Simulation summary

ωB97M-V/SMD//B3LYP-D4 predicts that the aqueous cleavage of the Si-H bond of SiH(SiH3)2-H (a cluster model of silicon) by water (helped by F⁻) (associative attack at 1 molar etchant, with 3 more water molecules included explicitly) (remark: this method missed its lab check) has an electronic complexation energy (reactant complex minus separated reactants) of -27.9 kJ mol⁻¹, an electronic energy of the first saddle point (Si–O bond making with 2 H transfers) relative to the separated-reactant asymptote of 53.0 kJ mol⁻¹, an electronic energy of the adduct intermediate relative to the separated reactants of 38.9 kJ mol⁻¹, an electronic energy of the second transition state relative to the separated reactants (Si-H breaks and 2 H transfers) of 73.1 kJ/mol and an electronic energy change from the isolated reactants to the product complex of -53.6 kJ mol⁻¹. ωB97M-V/SMD//B3LYP-D4 predicts that the aqueous cleavage of the Si-N bond of Si(NHSiH3)3-NH2 (a cluster model of silicon nitride) by HO2⁻ (keeping its O-O bond) (associative attack at 1 molar etchant, with 3 more water molecules included explicitly) (remark: this method missed its lab check) has an electronic complexation energy (reactant complex minus separated reactants) of -44.4 kJ mol⁻¹, an electronic energy of TS1 (Si–O bond formation) relative to the isolated reactants of -14.2 kJ mol⁻¹, a ΔE_elec of the first intermediate (adduct) vs. separated reactants of -44.9 kJ mol⁻¹, an electronic energy of the second saddle point (H transfer) relative to the separated-reactant asymptote of -21.9 kJ mol⁻¹, an electronic energy ΔE of intermediate 2 (adduct) referenced to the free reactants of -63.6 kJ mol⁻¹ and an E_elec of the Si–O bond-forming transition state TS3 relative to the sum of the isolated reactant energies of -31.0 kJ mol⁻¹. ωB97M-V/SMD//B3LYP-D4 predicts that the aqueous cleavage of the Si-H bond of Si(SiH3)3-H (a cluster model of silicon) by acid hydrolysis with H3O⁺ (3 additional explicit water molecules, 1 M etchant, direct pathway without adduct formation) (remark: this method missed its lab check; probably too high, as the hydronium must stay beside the bond) has an electronic complexation energy (reactant complex minus separated reactants) of -20.9 kJ mol⁻¹, an electronic energy of the transition state relative to the separated reactants (Si-O forms, Si-H breaks and 3 H transfers) of 93.4 kJ/mol and an electronic energy change from the isolated reactants to the product complex of -27.1 kJ mol⁻¹. ωB97M-V/SMD//B3LYP-D4 predicts that aqueous-phase Si–O bond scission in the SiO2 cluster model Si(OSiH3)2(OH)-OSiH3 by HF in the presence of H3PO4 (associative reaction path, 1 M etchant as a preformed complex, 3 added explicit waters) (remark: this method missed its lab check) has an electronic complexation energy (reactant complex minus separated reactants) of -37.4 kJ mol⁻¹, an electronic energy of TS1 (Si–F bond formation) relative to the isolated reactants of -17.6 kJ mol⁻¹, a ΔE_elec of the first intermediate (adduct) vs. separated reactants of -32.8 kJ mol⁻¹, an electronic energy of the second saddle point (H transfer) relative to the separated-reactant asymptote of -27.3 kJ mol⁻¹, an electronic energy ΔE of intermediate 2 (adduct) referenced to the free reactants of -38.9 kJ mol⁻¹ and a ΔE(TS3, Si–O cleavage) relative to isolated reactants of -37.0 kJ mol⁻¹. ωB97M-V/SMD//B3LYP-D4 gives rupture of the silicon–oxygen bond of the low-k organosilicate model compound Si(CH3)(OH)2-OSiH3 by the NH2O⁻ anion in an aqueous medium (associative attack at 1 molar etchant, with 3 more water molecules included explicitly) (remark: this method missed its lab check) an electronic complexation energy (reactant complex minus separated reactants) of -87.5 kJ mol⁻¹, an electronic energy of TS1 (Si–O bond formation) relative to the isolated reactants of -49.5 kJ mol⁻¹, an electronic energy of the adduct intermediate relative to the separated reactants of -63.5 kJ mol⁻¹, a ΔE(TS2, Si–O cleavage) relative to separated reactants of -41.2 kJ mol⁻¹ and an electronic energy change from the isolated reactants to the product complex of -78.2 kJ mol⁻¹. ωB97M-V/SMD//B3LYP-D4 predicts that joint attack of aqueous HF and H3O⁺ on cluster-modeled low-k organosilicate (Si(CH3)(OH)2-OH) with Si-O bond rupture (associative reaction path, 1 M etchant as a preformed complex, 3 added explicit waters) (remark: this method missed its lab check) has an electronic complexation energy (reactant complex minus separated reactants) of -45.4 kJ mol⁻¹, an electronic energy of the first saddle point (Si–F bond making with 3 H transfers) relative to the separated-reactant asymptote of -3.8 kJ mol⁻¹, a ΔE_elec of the first intermediate (adduct) vs. separated reactants of -55.2 kJ mol⁻¹, an electronic energy ΔE of intermediate 2 (adduct) referenced to the free reactants of -54.6 kJ mol⁻¹, a ΔE(TS2, Si–O cleavage) relative to separated reactants of -51.9 kJ mol⁻¹ and an electronic energy change from the isolated reactants to the product complex of -79.8 kJ mol⁻¹. ωB97M-V/SMD//B3LYP-D4 predicts that the aqueous cleavage of the Si-H bond of SiH3-H by OH⁻ (3 further explicit waters, etchant at 1 mol/L, associative path) (remark: this method missed its lab check) has an electronic complexation energy (reactant complex minus separated reactants) of -11.7 kJ mol⁻¹, an electronic energy of TS1 (Si–O bond formation) relative to the isolated reactants of -6.1 kJ mol⁻¹, a ΔE_elec of the first intermediate (adduct) vs. separated reactants of -24.9 kJ mol⁻¹, a ΔE(TS2, Si–H cleavage) relative to separated reactants of 13.7 kJ mol⁻¹, an electronic energy change from the isolated reactants to the second intermediate (bond cleaved, center bearing a new group) of 2.0 kJ mol⁻¹ and a ΔE_el of the H-transfer transition state TS3 vs. separated reactants of 3.8 kJ mol⁻¹. ωB97M-V/SMD//B3LYP-D4 predicts that NH3-mediated Si–O bond scission in the SiO2 model cluster Si(OSiH3)(OH)2-OSiH3 in water (associative attack at 1 molar etchant, with 3 more water molecules included explicitly) (remark: this method missed its lab check) has an electronic complexation energy (reactant complex minus separated reactants) of -52.8 kJ mol⁻¹, an electronic energy of TS1 (Si–N bond formation) relative to the isolated reactants of -21.2 kJ mol⁻¹, a ΔE_elec of the first intermediate (adduct) vs. separated reactants of -43.2 kJ mol⁻¹, a ΔE_el(TS2, Si–O formation) vs. separated reactants of -0.5 kJ mol⁻¹, an electronic energy ΔE of intermediate 2 (adduct) referenced to the free reactants of -8.0 kJ mol⁻¹ and an electronic energy change from the separate reactants to transition state 3 (3 hydrogen transfers) of 37.9 kJ mol⁻¹. ωB97M-V/SMD//B3LYP-D4 predicts that aqueous-phase scission by HF of the phosphorus–oxygen bond in PO(OH)2-OSi(OH)3 (a cluster representing phosphorus-doped silica glass) (associative attack at 1 molar etchant, with 3 more water molecules included explicitly) (remark: this method missed its lab check) has an electronic complexation energy (reactant complex minus separated reactants) of -64.2 kJ mol⁻¹, an E_el(TS1) − E_el(separated reactants) for P–F bond formation with H transfer of 5.6 kJ mol⁻¹, an electronic energy of the adduct intermediate relative to the separated reactants of -13.0 kJ mol⁻¹, an electronic energy of TS2 (P–O bond cleavage and 2 H transfers) relative to separated reactants of 35.8 kJ mol⁻¹ and an electronic energy change from the isolated reactants to the product complex of -67.6 kJ mol⁻¹. ωB97M-V/SMD//B3LYP-D4 gives the aqueous cleavage of the Si-Si bond of Si(SiH3)(OH)2-SiH3 (a cluster model of silicon) by NH2O⁻ (3 further explicit waters, etchant at 1 mol/L, associative path) (remark: this method missed its lab check) an electronic complexation energy (reactant complex minus separated reactants) of -92.8 kJ mol⁻¹, an electronic energy of TS1 (Si–O bond formation) relative to the isolated reactants of -63.2 kJ mol⁻¹, a ΔE_elec of the first intermediate (adduct) vs. separated reactants of -77.5 kJ mol⁻¹, a TS2 electronic energy referenced to the free reactants (Si-Si bond-breaking step) of -63.8 kJ mol⁻¹, an electronic energy change from the isolated reactants to the second intermediate (bond cleaved, center bearing a new group) of -83.8 kJ mol⁻¹ and a ΔE_el of the H-transfer transition state TS3 vs. separated reactants of -71.2 kJ mol⁻¹. ωB97M-V/SMD//B3LYP-D4 gives the attack of H3PO4(aq) that breaks the Si–N bond of Si(NHSiH3)(OH)2-NHSiH3 (a cluster representing silicon nitride) (associative attack at 1 molar etchant, with 3 more water molecules included explicitly) (remark: this method missed its lab check) an electronic complexation energy (reactant complex minus separated reactants) of -52.8 kJ mol⁻¹, an electronic energy of TS1 (Si–O bond formation) relative to the isolated reactants of -38.8 kJ mol⁻¹, an electronic energy of the adduct intermediate relative to the separated reactants of -86.1 kJ mol⁻¹, a ΔE(TS2, Si–N cleavage) relative to separated reactants of -57.5 kJ mol⁻¹ and an electronic energy change from the isolated reactants to the product complex of -112.2 kJ mol⁻¹. ωB97M-V/SMD//B3LYP-D4 predicts that the aqueous cleavage of the B-N bond of B(OH)2-NHBH2 (a cluster model of boron nitride) by H3PO4 (associative attack at 1 molar etchant, with 3 more water molecules included explicitly) (remark: this method missed its lab check) has an electronic complexation energy (reactant complex minus separated reactants) of -34.4 kJ mol⁻¹, an electronic energy of TS1 (B–O bond formation) relative to the isolated reactants of -1.2 kJ mol⁻¹, a ΔE_elec of the first intermediate (adduct) vs. separated reactants of -8.8 kJ mol⁻¹, an electronic energy of the second saddle point (H transfer) relative to the separated-reactant asymptote of -5.1 kJ mol⁻¹, an electronic energy ΔE of intermediate 2 (adduct) referenced to the free reactants of -18.0 kJ mol⁻¹ and an electronic energy change from the separate reactants to transition state 3 (4 hydrogen transfers) of 34.7 kJ mol⁻¹.